Computed values

When La2Ir4Ge3P [P-4m2] is calculated with DFT-r2SCAN, the spectral reflectance R(λ) at 450 nm is 42 %, the spectral reflectance R(λ) at 550 nm is 42 %, the spectral reflectance R(λ) at 633 nm is 49 % and the spectral reflectance R(λ) at 650 nm is 49 %.

We ran DFT-r2SCAN on CaAu11Ga [C2/m] and found that its spectral reflectance R(λ) at 450 nm is 49 %, its spectral reflectance R(λ) at 550 nm is 65 %, its spectral reflectance R(λ) at 633 nm is 72 % and its spectral reflectance R(λ) at 650 nm is 72 %.

When CaAu5Al2 [Immm] is calculated with DFT-r2SCAN, the spectral reflectance R(λ) at 450 nm is 71 %, the spectral reflectance R(λ) at 550 nm is 76 %, the spectral reflectance R(λ) at 633 nm is 75 % and the spectral reflectance R(λ) at 650 nm is 75 %.

We ran DFT-r2SCAN on Al2Pd7Sr3 [R-3m] and found that its spectral reflectance R(λ) at 450 nm is 50 %, its spectral reflectance R(λ) at 550 nm is 56 %, its spectral reflectance R(λ) at 633 nm is 60 % and its spectral reflectance R(λ) at 650 nm is 59 %.

When Cu8SeS5 [F-43m] is calculated with DFT-r2SCAN, the spectral reflectance R(λ) at 450 nm is 24 %, the spectral reflectance R(λ) at 550 nm is 17 %, the spectral reflectance R(λ) at 633 nm is 6 % and the spectral reflectance R(λ) at 650 nm is 5 %.

We ran DFT-r2SCAN on PtV2Ta [P42/mmc] and found that its spectral reflectance R(λ) at 450 nm is 61 %, its spectral reflectance R(λ) at 550 nm is 63 %, its spectral reflectance R(λ) at 633 nm is 64 % and its spectral reflectance R(λ) at 650 nm is 64 %.

When PtNi3Zr2Si4 [P-4m2] is calculated with DFT-r2SCAN, the spectral reflectance R(λ) at 450 nm is 50 %, the spectral reflectance R(λ) at 550 nm is 53 %, the spectral reflectance R(λ) at 633 nm is 48 % and the spectral reflectance R(λ) at 650 nm is 48 %.

We ran DFT-r2SCAN on Ga6Ca5 [Cmmm] and found that its spectral reflectance R(λ) at 450 nm is 43 %, its spectral reflectance R(λ) at 550 nm is 48 %, its spectral reflectance R(λ) at 633 nm is 54 % and its spectral reflectance R(λ) at 650 nm is 55 %.

We ran DFT-r2SCAN on GaZrHf2 [P4/mmm] and found that its spectral reflectance R(λ) at 450 nm is 53 %, its spectral reflectance R(λ) at 550 nm is 59 %, its spectral reflectance R(λ) at 633 nm is 62 % and its spectral reflectance R(λ) at 650 nm is 61 %.

When Zr12TaIn3 [P4/mmm] is calculated with DFT-r2SCAN, the spectral reflectance R(λ) at 450 nm is 55 %, the spectral reflectance R(λ) at 550 nm is 58 %, the spectral reflectance R(λ) at 633 nm is 59 % and the spectral reflectance R(λ) at 650 nm is 59 %.

We ran DFT-r2SCAN on Ru5MoZr6 [Cmmm] and found that its spectral reflectance R(λ) at 450 nm is 53 %, its spectral reflectance R(λ) at 550 nm is 55 %, its spectral reflectance R(λ) at 633 nm is 55 % and its spectral reflectance R(λ) at 650 nm is 55 %.

When PbSc3C [Pm-3m] is calculated with DFT-r2SCAN, the spectral reflectance R(λ) at 450 nm is 41 %, the spectral reflectance R(λ) at 550 nm is 45 %, the spectral reflectance R(λ) at 633 nm is 48 % and the spectral reflectance R(λ) at 650 nm is 48 %.

When Zn3AgBa2 [Fmmm] is calculated with DFT-r2SCAN, the spectral reflectance R(λ) at 450 nm is 61 %, the spectral reflectance R(λ) at 550 nm is 68 %, the spectral reflectance R(λ) at 633 nm is 70 % and the spectral reflectance R(λ) at 650 nm is 70 %.

When SnIrCoZr [F-43m] is calculated with DFT-r2SCAN, the spectral reflectance R(λ) at 450 nm is 52 %, the spectral reflectance R(λ) at 550 nm is 51 %, the spectral reflectance R(λ) at 633 nm is 46 % and the spectral reflectance R(λ) at 650 nm is 48 %.

When CrCo2Ge [P4/mmm] is calculated with DFT-r2SCAN, the spectral reflectance R(λ) at 450 nm is 53 %, the spectral reflectance R(λ) at 550 nm is 50 %, the spectral reflectance R(λ) at 633 nm is 47 % and the spectral reflectance R(λ) at 650 nm is 47 %.

We ran r²SCAN+rVV10 on Ni2Ba2Ge [R-3m] and found that its spectral reflectance R(λ) at 450 nm is 45 %, its spectral reflectance R(λ) at 550 nm is 44 %, its spectral reflectance R(λ) at 633 nm is 45 % and its spectral reflectance R(λ) at 650 nm is 47 %.

We ran DFT-r2SCAN on Ti5TaAl4 [P4/mmm] and found that its spectral reflectance R(λ) at 450 nm is 53 %, its spectral reflectance R(λ) at 550 nm is 57 %, its spectral reflectance R(λ) at 633 nm is 57 % and its spectral reflectance R(λ) at 650 nm is 58 %.

When Sn4Rh [I41/acd] is calculated with DFT-r2SCAN, the spectral reflectance R(λ) at 450 nm is 64 %, the spectral reflectance R(λ) at 550 nm is 62 %, the spectral reflectance R(λ) at 633 nm is 61 % and the spectral reflectance R(λ) at 650 nm is 62 %.

We ran DFT-r2SCAN on Ga2Pd9Hf [P4/mmm] and found that its spectral reflectance R(λ) at 450 nm is 65 %, its spectral reflectance R(λ) at 550 nm is 61 %, its spectral reflectance R(λ) at 633 nm is 58 % and its spectral reflectance R(λ) at 650 nm is 57 %.

We ran DFT-r2SCAN on Al4NiTb [Cmcm] and found that its spectral reflectance R(λ) at 450 nm is 57 %, its spectral reflectance R(λ) at 550 nm is 56 %, its spectral reflectance R(λ) at 633 nm is 56 % and its spectral reflectance R(λ) at 650 nm is 56 %.

We ran DFT-r2SCAN on Pt3Hf2Mg2 [R-3m] and found that its spectral reflectance R(λ) at 450 nm is 40 %, its spectral reflectance R(λ) at 550 nm is 59 %, its spectral reflectance R(λ) at 633 nm is 61 % and its spectral reflectance R(λ) at 650 nm is 60 %.

We ran DFT-r2SCAN on In3MgCa2 [Fmmm] and found that its spectral reflectance R(λ) at 450 nm is 57 %, its spectral reflectance R(λ) at 550 nm is 63 %, its spectral reflectance R(λ) at 633 nm is 63 % and its spectral reflectance R(λ) at 650 nm is 63 %.

We ran DFT-r2SCAN on Sn2RhY2 [C2/m] and found that its spectral reflectance R(λ) at 450 nm is 45 %, its spectral reflectance R(λ) at 550 nm is 45 %, its spectral reflectance R(λ) at 633 nm is 47 % and its spectral reflectance R(λ) at 650 nm is 47 %.

When Co5B2P [I4/mcm] is calculated with DFT-r2SCAN, the spectral reflectance R(λ) at 450 nm is 45 %, the spectral reflectance R(λ) at 550 nm is 52 %, the spectral reflectance R(λ) at 633 nm is 55 % and the spectral reflectance R(λ) at 650 nm is 56 %.